Computed values

HSE06 predicts that TlCr₂ (I4/mmm, No. 139) has a theoretical band-gap energy of 0.00 eV. HISS gives Ta3W2Cu (P4/mmm) a theoretical band-gap energy of 0.00 eV. HSE12s gives LuLaSeS (Cm, No. 8) a theoretical band-gap energy of 0.00 eV. HSEsol predicts that La2NiSn3 (Pmm2) has a theoretical band-gap energy of 0.00 eV. HSE06+D3(BJ) predicts that HfSn4S6Se4 (P3m1) (+0.75% biaxial strain in the (0001) plane) has a theoretical band-gap energy of 1.08 eV. Experiment gives unstrained SnS2 (hexagonal, P-3m1) a band gap of 2.3 eV. GLLB-SC gives SnS₂ (Fd-3m, No. 227) (-2.4% axial strain in the [001] direction) a theoretical band-gap energy of 2.33 eV. HSE06 predicts that TiVHf₂N₄ (Pmm2, No. 25) (constrained to the Hf₂ZrTiN₄ lattice) has a theoretical band-gap energy of 0.00 eV. HSE06 predicts that Ga₄HgZnAg₂La₂ (C222, No. 21) has a theoretical band-gap energy of 0.00 eV. AM05 predicts that In6PSb5 (C222) has a theoretical band-gap energy of 0.00 eV. HSE06 gives Ba₂CN₂F₂ (P-3m1, No. 164) (constrained to the Sr₂CN₂F₂ lattice) a theoretical band-gap energy of 5.15 eV. HSE06 gives AlMgIrTi (F-43m, No. 216) (constrained to the TiIrZnAl lattice) a theoretical band-gap energy of 1.67 eV. TASK predicts that Ag₂ScYS₄ (Cmm2, No. 35) has a theoretical band-gap energy of 1.68 eV.